PBEsol ΔSCF on r2SCAN+rVV10 geometries run on fluorinated bixbyite In2O3(111) at a bridging F coverage of 3.4 nm⁻², surface In atom (bonded to 5 O, and to O of the adsorbate; 1.5 Å below the adsorbate-free surface's top heavy atom) beside reacted acetylacetone (enol) (split into C5H7O2 (on In) and H (on O)), coverage 0.56 per nm² (remark: its lab check passed, but had no case like this; its calibration, in a metal, may not carry over; other products may be lower) finished: BE(In 3d5/2) relative to E_vac of the surface prior to adsorption (single-line experimental calibration) = 450.28 eV